trivanadium pentoxide (V3O5) (Cmcm, #63) was studied in HSE06, where its theoretical band gap equals 0.0 eV. As measured, V3O5 (monoclinic, low-temperature, P2/c) has an optical gap of 0.62 eV (below the 430 K transition, optical data).
Within PBEsol+U+V, manganese sulfate (MnSO4) (Pmn21, #31) is found to have a d share of the valence-band top by PBEsol+U+V of 10 %, a mean U by linear response of 6.70 eV and a mean V to the ligands by linear response of 1.03 eV.
AgIO3 (P212121) was studied in PBEsol, where its density equals 6.21 g/cm³. Measurements on AgIO3 (orthorhombic, Pca21) find a density of 5.89 g/cm³.
CsYS2 (R-3m, #166) was studied in HSE06, where its theoretical band gap equals 3.1 eV.
Cu2FeTiS4 (P-4m2) was studied in HSE06, where its theoretical band gap equals 0.9 eV.
Within r²SCAN+rVV10, Pd2CuZn (I4/mmm, #139) is found to have an energy of formation of -0.4 eV per atom.
Within HSE06, K2PdTe2 (Immm, #71) is found to have a theoretical band gap of 0.9 eV.
Within r2SCAN, NaAlSe2 (I4/mcm, #140) is found to have a density of 3.74 g/cm³, an energy above competing phases of 21 meV/atom and a cohesive energy of 3.64 eV/atom.
NaMgP (P4/nmm, #129) was studied in PBE, where its theoretical band gap equals 1.6 eV.
Within r²SCAN+rVV10 with independent particles and HSE06's gap, at 589 nm, Bi3SbI2Br2 (Cm) (gap: HSE06, wavelength: 589, thickness: 500) is found to have a refractive index at 589 nm of 3.82 and a birefringence at 589 nm of 0.957.
Within r²SCAN+rVV10, KLiBeO2 (Pbcm) is found to have a volume of 13 Å³ per atom.
Within PBE, Ho3Hf2B10 (P6/mmm) is found to have a density of 9.61 g/cm³ and a states at Fermi level of 0.25 per eV per atom.
Within r2SCAN, Sr2InTaO6 (I4/m, #87) is found to have a density of 7.01 g/cm³, an energy above competing phases of 7 meV/atom and a cohesive energy of 6.07 eV/atom.
sodium oxide (Na2O) (Pnma, #62) was studied in r2SCAN, where its density equals 2.16 g/cm³, its energy above competing phases equals 88 meV/atom and its cohesive energy equals 2.93 eV/atom. In the lab, Na2O (Fm-3m) shows a density of 2.395 g/cm³ and a cohesive energy of 3.03 eV per atom (heats of formation).
KNa2Zn3Sb3 (Cm, #8) was studied in HSEsol, where its theoretical band gap equals 0.9 eV.
Within r2SCAN, MnFe3Si (R3m, #160) is found to have an energy of formation of -0.1 eV per atom.